DFT results

formula & symmetry & system & functional & remark & result \\
\hline
α-alumina & - & substitutional Ga impurity at the Al site next to interstitial O, minimum-energy configuration at every charge state & hybrid DFT (HSE06) & not checked against measurements & ΔEf (q = 0) at a hydrostatic volume change ΔV/V0 = -1.5% 261 meV; ΔEf (q = 0) at a hydrostatic volume change ΔV/V0 = +1.5% -253 meV; formation enthalpy change of the defect in charge state 0 with -2% equibiaxial strain in the (001) plane 610 meV; formation enthalpy change of the defect in charge state 0 with +2% equibiaxial strain in the (001) plane -631 meV; change in defect formation energy at -1% strain under uniaxial stress along [100] for charge state 0, most favorable orientation 73 meV; change in defect formation energy at +1% strain under uniaxial stress along [100] for charge state 0, most favorable orientation -147 meV \\
HZO & Pc & substitutional N impurity at the O site next to a substitutional Sr impurity at the Hf site, ordered alloy, ground-state structure in each charge state & hybrid DFT (HSE06) & the supercell may bias an open shell's anisotropy; not checked against measurements & ΔEf (q = 0) at a hydrostatic volume change ΔV/V0 = -1.5% 338 meV; ΔEf (q = 0) at a hydrostatic volume change ΔV/V0 = +1.5% -332 meV; formation enthalpy change of the defect in charge state 0 with -2% equibiaxial strain in the (001) plane 446 meV; formation enthalpy change of the defect in charge state 0 with +2% equibiaxial strain in the (001) plane -455 meV; formation energy relative to the unstrained crystal at -1% strain under [100] uniaxial stress, defect charge 0 95 meV; formation energy relative to the unstrained crystal at +1% strain under [100] uniaxial stress, defect charge 0 -95 meV \\
hafnium silicate & I41/amd & substitutional F impurity at the O site next to a substitutional Ti impurity at the Hf site, minimum-energy configuration at every charge state & hybrid DFT (HSE06) & the supercell may bias an open shell's anisotropy; not checked against measurements & ΔEf (q = 0) at a hydrostatic volume change ΔV/V0 = -1.5% -21 meV; ΔEf (q = 0) at a hydrostatic volume change ΔV/V0 = +1.5% 9 meV; formation enthalpy change of the defect in charge state 0 with -2% equibiaxial strain in the (001) plane -94 meV; formation enthalpy change of the defect in charge state 0 with +2% equibiaxial strain in the (001) plane 8 meV; change in defect formation energy at -1% strain under uniaxial stress along [100] for charge state 0, most favorable orientation -56 meV; change in defect formation energy at +1% strain under uniaxial stress along [100] for charge state 0, most favorable orientation -32 meV \\
B3 aluminum arsenide & - & substitutional Ti impurity at the Al site, minimum-energy configuration at every charge state & hybrid DFT (HSE06) & not checked against measurements & ΔEf (q = 0) at a hydrostatic volume change ΔV/V0 = -1.5% 42 meV; ΔEf (q = 0) at a hydrostatic volume change ΔV/V0 = +1.5% -41 meV; change in defect formation energy at -2% biaxial strain in the (001) plane, most favorable orientation, charge state 0 8 meV; change in defect formation energy at +2% biaxial strain in the (001) plane, most favorable orientation, charge state 0 -94 meV; change in defect formation energy at -1% strain under uniaxial stress along [110] for charge state 0, most favorable orientation 3 meV; change in defect formation energy at +1% strain under uniaxial stress along [110] for charge state 0, most favorable orientation -21 meV \\
4H-silicon carbide & - & substitutional P impurity at the Si site next to a N interstitial defect, minimum-energy configuration at every charge state & hybrid DFT (HSE06) & the pair may not be bound; not checked against measurements & change in defect formation energy at -1.5% volumetric strain under hydrostatic deformation, charge state +2, Fermi level at the VBM 180 meV; change in defect formation energy at +1.5% volumetric strain under hydrostatic deformation, charge state +2, Fermi level at the VBM -172 meV; ΔE_form (-2% biaxial strain, (001) plane, q = +2, EF at VBM) 599 meV; ΔE_form (+2% biaxial strain, (001) plane, q = +2, EF at VBM) -310 meV; formation energy at -1% strain under [100] uniaxial stress relative to the unstrained crystal, charge state +2, energetically most favourable orientation, Fermi level at the valence band maximum 133 meV; formation energy at +1% strain under [100] uniaxial stress relative to the unstrained crystal, charge state +2, energetically most favourable orientation, Fermi level at the valence band maximum -110 meV \\
cubic yttrium oxide & - & substitutional Hf impurity at the Y site next to interstitial O, minimum-energy configuration at every charge state & hybrid DFT (HSE06) & not checked against measurements & change in defect formation energy at -1.5% volumetric strain under hydrostatic deformation, charge state -1, Fermi level at the VBM 4 meV; change in defect formation energy at +1.5% volumetric strain under hydrostatic deformation, charge state -1, Fermi level at the VBM -6 meV; strain-induced change in formation energy of the defect in charge state -1 with the Fermi level at the valence band maximum, most favourable orientation, (001) biaxial strain of -2% -2 meV; strain-induced change in formation energy of the defect in charge state -1 with the Fermi level at the valence band maximum, most favourable orientation, (001) biaxial strain of +2% -47 meV; formation energy at -1% strain under [110] uniaxial stress relative to the unstrained crystal, charge state -1, energetically most favourable orientation, Fermi level at the valence band maximum -31 meV; formation energy at +1% strain under [110] uniaxial stress relative to the unstrained crystal, charge state -1, energetically most favourable orientation, Fermi level at the valence band maximum -34 meV \\
hexagonal lanthanum oxide & - & substitutional Si impurity at the La site next to a substitutional Sr impurity at the La site, minimum-energy configuration at every charge state & hybrid DFT (HSE06) & not checked against measurements & change in defect formation energy at -1.5% volumetric strain under hydrostatic deformation, charge state -2, Fermi level at the VBM 86 meV; change in defect formation energy at +1.5% volumetric strain under hydrostatic deformation, charge state -2, Fermi level at the VBM -115 meV; ΔE_form (-2% biaxial strain, (001) plane, q = -2, EF at VBM) 13 meV; ΔE_form (+2% biaxial strain, (001) plane, q = -2, EF at VBM) -427 meV; formation energy at -1% strain under [100] uniaxial stress relative to the unstrained crystal, charge state -2, energetically most favourable orientation, Fermi level at the valence band maximum -67 meV; formation energy at +1% strain under [100] uniaxial stress relative to the unstrained crystal, charge state -2, energetically most favourable orientation, Fermi level at the valence band maximum -64 meV \\
zinc-blende gallium arsenide & - & substitutional Ni impurity at the Ga site, minimum-energy configuration at every charge state & hybrid DFT (HSE06) & - & change in defect formation energy at -1.5% volumetric strain under hydrostatic deformation, charge state -2, Fermi level at the VBM -27 meV; strain-induced change in formation energy of the defect in charge state -2 with the Fermi level at the valence band maximum, most favourable orientation, (001) biaxial strain of -2% -222 meV; formation energy at -1% strain under [110] uniaxial stress relative to the unstrained crystal, charge state -2, energetically most favourable orientation, Fermi level at the valence band maximum -142 meV \\
zinc-blende ZnSe & F-43m & substitutional Cu impurity at the Zn site, minimum-energy configuration at every charge state & hybrid DFT (HSE06) & not checked against measurements & ΔEf (q = 0) at a hydrostatic volume change ΔV/V0 = -1.5% -20 meV; ΔEf (q = 0) at a hydrostatic volume change ΔV/V0 = +1.5% 19 meV; change in defect formation energy at -2% biaxial strain in the (001) plane, most favorable orientation, charge state 0 -72 meV; change in defect formation energy at +2% biaxial strain in the (001) plane, most favorable orientation, charge state 0 -64 meV; change in defect formation energy at -1% strain under uniaxial stress along [110] for charge state 0, most favorable orientation -25 meV; change in defect formation energy at +1% strain under uniaxial stress along [110] for charge state 0, most favorable orientation -17 meV \\
monoclinic hafnium oxide & - & substitutional Si impurity at the Hf site next to a substitutional Si impurity at the Hf site, minimum-energy configuration at every charge state & hybrid DFT (HSE06) & not checked against measurements & ΔEf (q = 0) at a hydrostatic volume change ΔV/V0 = -1.5% -57 meV; ΔEf (q = 0) at a hydrostatic volume change ΔV/V0 = +1.5% 47 meV; formation enthalpy change of the defect in charge state 0 with +2% equibiaxial strain in the (001) plane 137 meV; formation energy relative to the unstrained crystal at -1% strain under [100] uniaxial stress, defect charge 0 22 meV; formation energy relative to the unstrained crystal at +1% strain under [100] uniaxial stress, defect charge 0 -34 meV \\
carbon & Fd-3m & Al at a substitutional site next to Mg at a substitutional site, minimum-energy configuration at every charge state & hybrid DFT (HSE06) & - & ΔEf (q = 0) at a hydrostatic volume change ΔV/V0 = -1.5% 721 meV; ΔEf (q = 0) at a hydrostatic volume change ΔV/V0 = +1.5% -709 meV; change in defect formation energy at -2% biaxial strain in the (001) plane, most favorable orientation, charge state 0 1585 meV; change in defect formation energy at +2% biaxial strain in the (001) plane, most favorable orientation, charge state 0 -1742 meV; change in defect formation energy at -1% strain under uniaxial stress along [110] for charge state 0, most favorable orientation 262 meV; change in defect formation energy at +1% strain under uniaxial stress along [110] for charge state 0, most favorable orientation -602 meV \\
3C-gallium phosphide & - & substitutional N impurity at the P site next to a Ga vacancy defect, minimum-energy configuration at every charge state & hybrid DFT (HSE06) & not checked against measurements & change in defect formation energy at -1.5% volumetric strain under hydrostatic deformation, charge state -3, Fermi level at the VBM -216 meV; change in defect formation energy at +1.5% volumetric strain under hydrostatic deformation, charge state -3, Fermi level at the VBM 188 meV; strain-induced change in formation energy of the defect in charge state -3 with the Fermi level at the valence band maximum, most favourable orientation, (001) biaxial strain of -2% -610 meV; strain-induced change in formation energy of the defect in charge state -3 with the Fermi level at the valence band maximum, most favourable orientation, (001) biaxial strain of +2% -159 meV; formation energy at -1% strain under [110] uniaxial stress relative to the unstrained crystal, charge state -3, energetically most favourable orientation, Fermi level at the valence band maximum -287 meV; formation energy at +1% strain under [110] uniaxial stress relative to the unstrained crystal, charge state -3, energetically most favourable orientation, Fermi level at the valence band maximum -58 meV \\
wurtzite aluminum nitride & P63mc & substitutional B impurity at the Al site next to a substitutional Sc impurity at the Al site, minimum-energy configuration at every charge state & hybrid DFT (HSE06) & not checked against measurements & change in defect formation energy at -1.5% volumetric strain under hydrostatic deformation, charge state -1, Fermi level at the VBM -32 meV; change in defect formation energy at +1.5% volumetric strain under hydrostatic deformation, charge state -1, Fermi level at the VBM 26 meV; ΔE_form (-2% biaxial strain, (001) plane, q = -1, EF at VBM) 241 meV; ΔE_form (+2% biaxial strain, (001) plane, q = -1, EF at VBM) -323 meV; formation energy at -1% strain under [100] uniaxial stress relative to the unstrained crystal, charge state -1, energetically most favourable orientation, Fermi level at the valence band maximum 31 meV; formation energy at +1% strain under [100] uniaxial stress relative to the unstrained crystal, charge state -1, energetically most favourable orientation, Fermi level at the valence band maximum -82 meV \\
beta-silicon nitride & - & substitutional P impurity at the Si site next to a substitutional Ti impurity at the Si site, minimum-energy configuration at every charge state & hybrid DFT (HSE06) & not checked against measurements & change in defect formation energy at -1.5% volumetric strain under hydrostatic deformation, charge state +1, Fermi level at the VBM 86 meV; change in defect formation energy at +1.5% volumetric strain under hydrostatic deformation, charge state +1, Fermi level at the VBM -86 meV; ΔE_form (-2% biaxial strain, (001) plane, q = +1, EF at VBM) 33 meV; ΔE_form (+2% biaxial strain, (001) plane, q = +1, EF at VBM) -99 meV; formation energy at -1% strain under [100] uniaxial stress relative to the unstrained crystal, charge state +1, energetically most favourable orientation, Fermi level at the valence band maximum -8 meV; formation energy at +1% strain under [100] uniaxial stress relative to the unstrained crystal, charge state +1, energetically most favourable orientation, Fermi level at the valence band maximum -33 meV \\
rutile tin dioxide & P42/mnm & substitutional Ta impurity at the Sn site next to a substitutional Zn impurity at the Sn site, minimum-energy configuration at every charge state & hybrid DFT (HSE06) & the supercell may bias an open shell's anisotropy; not checked against measurements & ΔEf (q = 0) at a hydrostatic volume change ΔV/V0 = -1.5% 3 meV; ΔEf (q = 0) at a hydrostatic volume change ΔV/V0 = +1.5% -10 meV; formation enthalpy change of the defect in charge state 0 with -2% equibiaxial strain in the (001) plane 56 meV; formation enthalpy change of the defect in charge state 0 with +2% equibiaxial strain in the (001) plane -82 meV; change in defect formation energy at -1% strain under uniaxial stress along [100] for charge state 0, most favorable orientation 6 meV; change in defect formation energy at +1% strain under uniaxial stress along [100] for charge state 0, most favorable orientation -8 meV \\
zinc-blende cadmium telluride & - & substitutional In impurity at the Cd site, minimum-energy configuration at every charge state & hybrid DFT (HSE06) & not checked against measurements & change in defect formation energy at -1.5% volumetric strain under hydrostatic deformation, charge state +1, Fermi level at the VBM 25 meV; change in defect formation energy at +1.5% volumetric strain under hydrostatic deformation, charge state +1, Fermi level at the VBM -24 meV; ΔE_form (-2% biaxial strain, (001) plane, q = +1, EF at VBM) 79 meV; ΔE_form (+2% biaxial strain, (001) plane, q = +1, EF at VBM) 70 meV; change in defect formation energy at -1% strain under uniaxial stress along [110], charge state +1, Fermi level at the VBM 45 meV; change in defect formation energy at +1% strain under uniaxial stress along [110], charge state +1, Fermi level at the VBM 18 meV \\
CuAu-I ordered InGaAs2 & P-4m2 & Pt on Ga's site, an ordered alloy, in its lowest form at each charge & hybrid DFT (HSE06) & the spin is unsure; not checked against measurements & change in defect formation energy at -1.5% volumetric strain under hydrostatic deformation, charge state +1, Fermi level at the VBM -14 meV; change in defect formation energy at +1.5% volumetric strain under hydrostatic deformation, charge state +1, Fermi level at the VBM 12 meV; ΔE_form (-2% biaxial strain, (001) plane, q = +1, EF at VBM) 183 meV; ΔE_form (+2% biaxial strain, (001) plane, q = +1, EF at VBM) -139 meV; formation energy at -1% strain under uniaxial stress along [100] (tetragonal axes) relative to the unstrained crystal, charge state +1, energetically most favourable orientation, Fermi level at the valence band maximum 17 meV; formation energy at +1% strain under uniaxial stress along [100] (tetragonal axes) relative to the unstrained crystal, charge state +1, energetically most favourable orientation, Fermi level at the valence band maximum -67 meV \\
monoclinic zirconia & P21/c & substitutional C impurity at the O site next to a substitutional Sr impurity at the Zr site, minimum-energy configuration at every charge state & hybrid DFT (HSE06) & not checked against measurements & ΔEf (q = 0) at a hydrostatic volume change ΔV/V0 = -1.5% 233 meV; ΔEf (q = 0) at a hydrostatic volume change ΔV/V0 = +1.5% -284 meV; formation enthalpy change of the defect in charge state 0 with -2% equibiaxial strain in the (001) plane 257 meV; formation energy relative to the unstrained crystal at -1% strain under [100] uniaxial stress, defect charge 0 54 meV; formation energy relative to the unstrained crystal at +1% strain under [100] uniaxial stress, defect charge 0 -73 meV \\
quartz (silica) & P3221 & substitutional N impurity at the O site next to a substitutional Zr impurity at the Si site, minimum-energy configuration at every charge state & hybrid DFT (HSE06) & the pair may not be bound; the supercell may bias an open shell's anisotropy; not checked against measurements & ΔEf (q = 0) at a hydrostatic volume change ΔV/V0 = -1.5% 82 meV; ΔEf (q = 0) at a hydrostatic volume change ΔV/V0 = +1.5% -78 meV; formation enthalpy change of the defect in charge state 0 with -2% equibiaxial strain in the (001) plane 200 meV; formation enthalpy change of the defect in charge state 0 with +2% equibiaxial strain in the (001) plane -190 meV; change in defect formation energy at -1% strain under uniaxial stress along [100] for charge state 0, most favorable orientation -17 meV; change in defect formation energy at +1% strain under uniaxial stress along [100] for charge state 0, most favorable orientation -83 meV \\
zinc-blende InP & F-43m & N on P's site next to P on In's site, in its lowest form at each charge & hybrid DFT (HSE06) & - & ΔEf (q = 0) at a hydrostatic volume change ΔV/V0 = -1.5% -185 meV; ΔEf (q = 0) at a hydrostatic volume change ΔV/V0 = +1.5% 173 meV; change in defect formation energy at -2% biaxial strain in the (001) plane, most favorable orientation, charge state 0 -250 meV; change in defect formation energy at +2% biaxial strain in the (001) plane, most favorable orientation, charge state 0 198 meV; change in defect formation energy at -1% strain under uniaxial stress along [110] for charge state 0, most favorable orientation -122 meV; change in defect formation energy at +1% strain under uniaxial stress along [110] for charge state 0, most favorable orientation -15 meV \\
diamond cubic silicon & Fd-3m & Ga at a substitutional site next to S at a substitutional site, minimum-energy configuration at every charge state & hybrid DFT (HSE06) & - & ΔEf (q = 0) at a hydrostatic volume change ΔV/V0 = -1.5% 16 meV; ΔEf (q = 0) at a hydrostatic volume change ΔV/V0 = +1.5% -20 meV; change in defect formation energy at -2% biaxial strain in the (001) plane, most favorable orientation, charge state 0 -26 meV; change in defect formation energy at +2% biaxial strain in the (001) plane, most favorable orientation, charge state 0 -91 meV; change in defect formation energy at -1% strain under uniaxial stress along [110] for charge state 0, most favorable orientation -10 meV; change in defect formation energy at +1% strain under uniaxial stress along [110] for charge state 0, most favorable orientation -35 meV \\
wurtzite beryllium oxide & - & substitutional F impurity at the O site next to a Be vacancy defect, minimum-energy configuration at every charge state & hybrid DFT (HSE06) & not checked against measurements & change in defect formation energy at -1.5% volumetric strain under hydrostatic deformation, charge state -1, Fermi level at the VBM 74 meV; change in defect formation energy at +1.5% volumetric strain under hydrostatic deformation, charge state -1, Fermi level at the VBM -81 meV; ΔE_form (-2% biaxial strain, (001) plane, q = -1, EF at VBM) 121 meV; ΔE_form (+2% biaxial strain, (001) plane, q = -1, EF at VBM) -308 meV; formation energy at -1% strain under [100] uniaxial stress relative to the unstrained crystal, charge state -1, energetically most favourable orientation, Fermi level at the valence band maximum 30 meV; formation energy at +1% strain under [100] uniaxial stress relative to the unstrained crystal, charge state -1, energetically most favourable orientation, Fermi level at the valence band maximum -61 meV \\